DFT results

A neutral Ge-on-Cu antisite (site 3 of 4) in Cu9Zn2Ge (P4/mmm) (48-atom cell, from the pure elements) was studied in r2SCAN+SOC (remark: doubtful: it includes the strain energy of another functional's geometry), where its E_f equals 0.52 eV. A neutral Sb-on-Al antisite defect (Sb_Al) (site 2 of 3) in Al5 Ga1 Sb6 (R3) (supercell size: 48 atoms, reference: pure elements) was studied in DFT-LDA (remark: doubtful: it includes the strain energy of another functional's geometry), where its E_f equals 1.49 eV. A neutral vacant C site (Vac_C) (site 2 of 2) in C4 N1 Zr5 (C2/m) (supercell size: 30 atoms, reference: pure elements) was studied in HSE (remark: doubtful: it includes the strain energy of another functional's geometry), where its E_f equals 1.15 eV. Within vdW-DF3-opt1, a neutral vacant Se site (Vac_Se) (site 4 of 4) in Pb5 Se7 Sn2 (Immm) (supercell size: 28 atoms, reference: pure elements) (remark: doubtful: it includes the strain energy of another functional's geometry) is found to have an E_f of 2.38 eV. A neutral vacant Br site (Vac_Br) in Br3 Fr1 Ni1 (P6_3/mmc) (supercell size: 30 atoms, reference: pure elements) was studied in HSE (remark: doubtful: it includes the strain energy of another functional's geometry), where its E_f equals 2.31 eV. A neutral vacant Au site (Vac_Au) in Au1 Si2 Sr1 Zn1 (I-4m2) (supercell size: 25 atoms, reference: pure elements) was studied in GGA-PBEsol, where its E_f equals 1.65 eV. Neutral N at an interstitial site (N_i) in P2 Sc1 Zr1 (R-3m) (supercell size: 52 atoms, reference: pure elements) was studied in GGA-PBEsol, where its E_f equals 1.11 eV. Within PET-OMat-S (machine-learned potential), a neutral vacant La site (Vac_La) in Ge4 La2 Rh1 Ru3 (P-4m2) (supercell size: 30 atoms, reference: pure elements) is found to have an E_f of 3.97 eV. Within PET-OMat-S (machine-learned potential), a neutral Sb vacancy in HfNi6Sb (P4/mmm) (32-atom cell, from the pure elements) is found to have an E_f of 2.31 eV. Neutral interstitial In (In_i) in Al5 As6 In1 (R3) (supercell size: 24 atoms, reference: pure elements) was studied in MACE-MPA-0+D3(BJ) (machine-learned potential), where its E_f equals 2.36 eV. A neutral vacant Te site (Vac_Te) (site 3 of 8) in Hf1 Pt1 Te8 Zr2 (P3m1) (supercell size: 36 atoms, reference: pure elements) was studied in SOGGA (remark: doubtful: it includes the strain energy of another functional's geometry), where its E_f equals 2.54 eV. Within r2SCAN+SOC, a neutral Sn vacancy in BaCuSn (P63/mmc) (24-atom cell, from the pure elements) (remark: doubtful: it includes the strain energy of another functional's geometry) is found to have an E_f of 1.92 eV. Within r²SCAN, neutral O at an interstitial site (O_i) in Pb1 Se2 Sr1 (R-3m) (supercell size: 28 atoms, reference: pure elements) is found to have an E_f of -0.98 eV. Within TM, a neutral Ca-on-Ba antisite defect (Ca_Ba) in Al1 Ba1 Ca1 Cu1 (R3m) (supercell size: 28 atoms, reference: pure elements) (remark: doubtful: it includes the strain energy of another functional's geometry) is found to have an E_f of 0.01 eV. Within GGA-PBEsol, a neutral Ni-on-Si antisite defect (Ni_Si) in Mg2Ni3Si Laves phase (supercell size: 24 atoms, reference: pure elements) is found to have an E_f of 1.93 eV. Within MS0, neutral interstitial In (In_i) in Ag1 In5 La1 (P4/mmm) (supercell size: 28 atoms, reference: pure elements) (remark: doubtful: it includes the strain energy of another functional's geometry) is found to have an E_f of 0.68 eV. Within r²SCAN, a neutral vacant Cd site (Vac_Cd) (site 2 of 4) in Cd7 Pb1 S8 (Amm2) (supercell size: 32 atoms, reference: pure elements) is found to have an E_f of 3.09 eV. Within r²SCAN, a neutral Sn vacancy in Sr3PdSn3Bi2 (P31m) (27-atom cell, from the pure elements) is found to have an E_f of 0.43 eV. A neutral vacant Sc site (Vac_Sc) (site 2 of 2) in Bi1 Li1 O6 Sc2 (R3) (supercell size: 40 atoms, reference: pure elements) was studied in HSE, where its E_f equals 13.33 eV. A neutral vacant Al site (Vac_Al) (site 5 of 7) in Al7 As4 P3 (R3m) (supercell size: 42 atoms, reference: pure elements) was studied in rev-vdW-DF2 (remark: doubtful: it includes the strain energy of another functional's geometry), where its E_f equals 4.03 eV. Within TPSS, a neutral vacant Si site (Vac_Si) (site 1 of 5) in ordered Ge0.2Si0.8 (I-4m2) (supercell of 50 atoms, under silicon-rich conditions) (remark: doubtful: it includes the strain energy of another functional's geometry) is found to have an E_f of 3.14 eV. A neutral vacant F site (Vac_F) (site 1 of 2) in Cr1 F6 Li2 (P4_2/mnm) (supercell size: 36 atoms, reference: pure elements) was studied in HSE (remark: doubtful: it includes the strain energy of another functional's geometry), where its E_f equals 2.46 eV. A neutral Te-on-Se antisite defect (Te_Se) in K2 Pb1 Se1 Te1 (P2_1/m) (supercell size: 40 atoms, reference: pure elements) was studied in r2SCAN+rVV10, where its E_f equals 0.52 eV. A neutral In vacancy (site 4 of 5) in In5Al3Sb8 (Pm) (32-atom cell, from the pure elements) was studied in PET-OMAD-S (machine-learned potential), where its E_f equals 2.26 eV.